| Crystal | Space group | Case | Theory | Remark | Result | experimental value |
|---|---|---|---|---|---|---|
| Ag2BaSSe3Si | Cm | - | r2SCAN | - | volume 25 A^3/atom | - |
| ZrPbO4 | I41md | - | HSE06 | - | computed smallest direct gap 2.419 eV | - |
| BrCsF2 | R-3m | +0.75% biaxial strain in the (0001) plane | AM05 | - | energy relative to the unstrained structure -0.141 meV/atom; half-trace of the in-plane stress tensor (compression negative) 0.119 GPa | - |
| intermetallic Nb6VAl | Cmmm | - | TM | - | average DOS within approximately ±0.2 eV of the Fermi level 1.159 states/eV per atom | - |
| ZrReSn2S8 (zirconium rhenium tin sulfide) | C2/m | - | HSE06 | - | volume 23 A^3/atom | - |
| Cu5AgSi (copper silver silicide) | P4/mmm | - | PET-OMat-S (machine-learned potential) | without LO-TO splitting | ω_max(Γ) 352 cm^-1 | - |
| C3FLaLiO9Y | P3m1 | - | r2SCAN | - | formation enthalpy -2.6 eV atom⁻¹ | - |
| Cd4SSe2Te | R3m | - | PBEsol | - | formation enthalpy -0.5 eV atom⁻¹ | - |
| BaCuAgGeS3Se | P1 | - | PBEsol | - | volume 23 A^3/atom | - |
| GeMg2O4 | P-3m1 | - | HSE06+BSE | - | binding energy E_bind of the lowest momentum-direct exciton 0.690 eV; refractive index n at 589 nm with electron-hole interaction 1.815 | GeMg2O4 (spinel, Fd-3m): refractive index 1.768 (at 589 nm) |
| AsCa4ClSSe | I-4m2 | +1% uniaxial strain along [100], other dimensions held | PBEsol | - | min. optical phonon freq. at Γ (imag. as negative) 89.00 cm^-1 | - |
| Al3BP4 | P-4m2 | - | GFN1-xTB (tight binding) | - | volume 19 A^3/atom | - |
| SrAgO2 | P4/mmm | - | PBEsol | - | min. optical phonon freq. at Γ (imag. as negative) 91.81 cm^-1 | - |
| K2CdCl2Br2 | I4/mmm | - | PBEsol | - | elastic modulus C33 35.99 GPa; elastic modulus C44 4.84 GPa; isotropic Poisson ratio (VRH) 0.330; polycrystalline longitudinal elastic wave velocity v_l 3.135 km/s; isotropic aggregate V_S 1.579 km/s; Debye temperature from elastic wave velocities 167.8 K | - |
| Cu3AlGa2S6 (copper aluminum gallium sulfide) | C2/m | - | HSE06 | - | computed band gap 1.8 eV | - |
| Co4P4S3Se | R3 | -1.2% biaxial strain in the (10-10) plane | PBEsol | without LO-TO splitting | ω_max(Γ) 467 cm^-1 | - |
| NaCrTiS4 (sodium chromium titanium sulfide) | Cm | at 2.5 GPa | PBEsol | - | largest local magnetic moment (spin contribution) 2.518 μB | - |
| MnCo2Pb3 | Cmmm | - | r2SCAN | - | volume 21 A^3/atom | - |
| Ca4O3Te | Pm-3m | - | HSE06 | doubtful: it includes the strain energy of another functional's geometry | ΔE_mix vs. Fm-3m CaO and Fm-3m CaTe 716.7 meV/atom | - |
| ZnSnBi2 | I-42d | -0.75% uniaxial strain along [001] | LDA | - | volume 33 A^3/atom | - |
| W2TiSi2C5 | P3m1 | - | r2SCAN+SOC | - | average DOS within approximately ±0.2 eV of the Fermi level 0.436 states/eV per atom | - |
| HfNbMoN3 (hafnium niobium molybdenum nitride) | P312 | - | r2SCAN | - | unit-cell parameter a 5.103 Å; c-axis length 5.791 Å; D_calc 10.41 g/cm³; avg. NN distance r_NN 2.230 Å | - |
| intermetallic Pd3PtAg2Ga2 | I4mm | - | AM05 | - | average DOS within approximately ±0.4 eV of the Fermi level 0.286 states/eV per atom | - |
| Cs2GaCl5 (cesium gallium chloride) | I4mm | - | PBEsol | - | m_e* 0.66 m0 | - |